First-principles data

According to r2SCAN+SOC, the (1 1 0) facet of TiTaWAl in No. 216 (6.7 Å thick film) has a WF of 4.6 eV. According to optB88-vdW, the (1 1 0) facet of MgNb₂Rh₃ in No. 123 (8.2 Å thick film) has a WF of 4.7 eV. At the HSE06 level, the (11-20) surface of MgPt2Zn2Ga2 in R-3m (10.8 Å film) shows a WF of 4.5 eV. According to HISS, the (001) surface of Au5Ag6Ga in Immm (17.9 Å film) has a WF of 4.5 eV. According to vdW-DF, the (112̄0) facet of LaYNi₄Sn₂ in No. 187 (6.5 Å thick film) has a WF of 3.3 eV. According to PBEsol, a (001)-oriented film of Co₂Pt (ca. 11 Å thick) has a WF of 5.2 eV. At the AM05 level, the (112̄0) facet of Sn₃P₄ in No. 166 (4.1 Å thick film) shows a WF of 4.5 eV. At the PBEsol level, the (1 0 0) facet of YNiGe₂ in No. 63 (8.1 Å thick film) shows a WF of 4.1 eV. According to PBEsol+D3(BJ), the (1 0 0) facet of NpAsS in No. 129 (9.5 Å thick film) has a WF of 3.8 eV. According to r2SCAN, the (010) surface of PdAu2Sn2Sb2 in C2/m (10.6 Å film) has a WF of 4.6 eV. At the r2SCAN level, the (112̄0) facet of V₂CGe in No. 160 (5.9 Å thick film) shows a WF of 4.0 eV. At the PBEsol level, a (110)-oriented film of MoNi₂Zn (ca. 7 Å thick) shows a WF of 4.6 eV. According to HSE06, the (1 1 0) facet of RhZnSn in No. 216 (6.4 Å thick film) has a WF of 4.4 eV. At the vdW-DF2 level, the (100) surface of WCoNi2 in I4/mmm (5.2 Å film) shows a WF of 4.4 eV. At the HSE06 level, the (1 1 0) facet of NiAg₈ in No. 139 (18.0 Å thick film) shows a WF of 4.2 eV. At the vdW-DF2 level, the (1 1 0) facet of BaPt₂Sb₂ in No. 12 (4.8 Å thick film) shows a WF of 3.5 eV. According to TM, the (10-10) surface of Mg5Cu in P-62m (13.8 Å film) has a WF of 3.4 eV. According to r2SCAN+SOC, the (010) surface of Cu5Sb in C2/m (3.7 Å film) has a WF of 4.3 eV. At the HSE12 level, the (101) surface of NiAuIn4 in P4/mmm (14.6 Å film) shows a WF of 4.1 eV. According to MS1, a (001)-oriented film of LaIrGe (thickness: approx. 10 Å, indexing: ordered cell, substitution: Y for outermost La) has a WF of 3.8 eV. According to r2SCAN, the (1 1 0) facet of Nb₂Te in No. 12 (10.2 Å thick film) has a WF of 3.7 eV. According to v2-sregTM, the (101̄0) facet of rhombohedral CaC₆ (6.2 Å thick film) has a WF of 3.2 eV. According to LDA, Cu-site Zn (Zn_Cu) in a sheet of CuC₄N₂H₄Cl₂ (substitution level 1/4) (remark: doubtful: the run may have ended in a false, metastable or unconverged electronic or spin state) has a WF of 5.2 eV. According to PBEsol, the (1 1 0) facet of Nb₂WMo₈ in No. 12 (9.3 Å thick film) has a WF of 3.8 eV. According to SCAN+rVV10, the (0 0 1) facet of BaPd₄Ge₄ in No. 87 (7.2 Å thick film) has a WF of 4.2 eV. At the LDA level, the (1 1 0) facet of BaCaZn in No. 123 (5.5 Å thick film) shows a WF of 1.4 eV. At the HSE12s level, the (100) surface of Pt2PdB in Cmcm (6.7 Å film) shows a WF of 5.1 eV. At the SCAN+rVV10 level, the (100) surface of ZrMoN in P4/nmm (4.8 Å film) shows a WF of 3.6 eV. According to r2SCAN, the (3 1 1) facet of PtAg₃ in No. 221 (7.3 Å thick film) has a WF of 4.6 eV. According to r2SCAN, a (0001) film of Ta2WCo9 (about 12 Å thick ({111} on the underlying cubic axes), with Ru for the outermost Co) has a WF of 5.3 eV. According to BEEF-vdW, the (112̄0) facet of Co₄PdNi in No. 187 (7.6 Å thick film) has a WF of 4.7 eV. According to r2SCAN+rVV10, the (0 1 0) facet of Co₂Pt₂NiAl in No. 12 (5.5 Å thick film) has a WF of 4.9 eV.